DFT results

trigonal Ge2SSe (P3m1), As on the S site (As_S) (site 1 of 3), substitution level 1/12; HSE (remark: doubtful: it includes the strain energy of another functional's geometry); substitutional energy: 0.6 eV
triclinic HgZnCd4Te6 (P1); GGA-PBEsol; mean atomic volume: 33 Å³/atom
Ga2BiSbO8 (Cmmm), (010) surface, 10.0 Å film; HSE (remark: doubtful: it includes the strain energy of another functional's geometry); surface formation energy: 0.6 J/m²
tetragonal Bi5Ba8Se (I-4), neutral vacant Ba site (Va_Ba) (9-fold site), relative to the pure elements, supercell of 28 atoms; HSE (remark: doubtful: it includes the strain energy of another functional's geometry); defect formation energy: 3.6 eV
orthorhombic gadolinium(III) telluride (Gd2Te3) (Pnma); GGA-PBEsol; max. atomic spin moment ms: 6.977 Bohr magnetons
tetragonal Al2CuCo3 (P4mm), neutral vacant Al site (Va_Al) (next to 4 Al, 6 Co and 4 Cu), 24-atom supercell; AM05; density of states within about 0.4 eV of the Fermi energy: 0.941 states/eV per atom; degree of spin polarisation around EF: -29.41 %; max. atomic spin moment ms: 1.399 Bohr magnetons
orthorhombic AlIn2Sb3 (Imm2), (010) slab, film 20.3 angstroms in thickness; HSE; mean NN distance: 2.727 angstrom; height difference between the highest and lowest nuclei in the film: 18.52 angstrom; min. internuclear distance: 2.665 angstrom
Sr2PtAl (R3m), (11-20) surface, 10.8 Å film; HSE; density of states within about 0.2 eV of the Fermi energy: 0.679 states/eV per atom
tetragonal Pt2Co3Fe5 (P4/mmm), (110) slab, film 7.7 angstroms in thickness; HSE; density of states within about 0.2 eV of the Fermi energy: 0.167 states/eV per atom; max. atomic spin moment ms: 3.556 Bohr magnetons
cubic YPo (Fm-3m), neutral Y on the Po site (Y_Po), Y-rich limit, 32-atom supercell; r²SCAN (remark: doubtful); defect formation energy: 2.5 eV
monoclinic TaSe4 (C2/c); r²SCAN; unit-cell parameter a: 8.440 angstrom; cell length b: 8.440 angstrom; lattice parameter c: 6.432 angstrom
Ba2PdCuP2 (P-6m2), (11-20) surface, 4.2 Å film; GGA-PBEsol; density of states within about 0.2 eV of the Fermi energy: 0.629 states/eV per atom
orthorhombic Sn2InAl2PtSr3 (Amm2); r²SCAN; density of states within about 0.4 eV of the Fermi energy: 0.421 states/eV per atom; energy relative to the composition-weighted average of Sr3PtIn3Sn2 and Sr3PtAl3Sn2 in their P-62m forms: 1.224 meV atom⁻¹
cubic PdPtZrMg (F-43m), (110) slab, film 6.9 angstroms in thickness; r²SCAN (remark: doubtful); density of states within about 0.2 eV of the Fermi energy: 0.665 states/eV per atom
trigonal In3CuCo (P3m1); HSE (remark: doubtful: it includes the strain energy of another functional's geometry); formation energy from the elements: 0.1 eV per atom
monoclinic Bi5Sn8Ca4Sb3 (Cm); GGA-PBEsol; density: 7.492 g/cm³; mean NN distance: 3.237 angstrom; lattice angle β of the conventional cell: 100.5 °; average distance between Bi and its 12 nearest neighbours: 3.491 angstrom; average distance between Sb and its 12 nearest neighbours: 3.445 angstrom
rhombohedral Ca2SCl2 (R-3m), atomically thin sheet, 2L; DFT-LDA; ionization energy: 7.4 eV
BaIr2B2 (I4/mmm), neutral C interstitial, 25-atom cell; GGA-PBEsol; maximum change in position of a host atom: 0.517 angstrom
monoclinic Fe13Si2 (C2/m); r²SCAN; density of states within about 0.4 eV of the Fermi energy: 0.558 states/eV per atom; degree of spin polarisation around EF: -31.76 %; max. atomic spin moment ms: 2.717 Bohr magnetons
LaRu2Sb2 (I4/mmm); MACE-MPA-0 (machine-learned potential); formation energy from the elements: -0.5 eV per atom
FeGe2 (I4/mcm), Li substituting for Fe, 1 in 8; r²SCAN; density of states within about 0.4 eV of the Fermi energy: 0.385 states/eV per atom; degree of spin polarisation around EF: -7.00 %; total spin magnetic moment of the cell: 10.45 Bohr magnetons; max. atomic spin moment ms: 2.258 Bohr magnetons
hexagonal Ni12Pd2Ge7 (P-6); vdW-DF3-opt2; density of states within about 0.4 eV of the Fermi energy: 0.434 states/eV per atom
tetragonal CuZr2S4 (I4_1/amd); HSE; density of states within about 0.4 eV of the Fermi energy: 0.320 states/eV per atom
tetragonal PdTa8 (I4/mmm), (100) slab, film 14.4 angstroms in thickness; HISS; calculated band gap Eg: 0.0 eV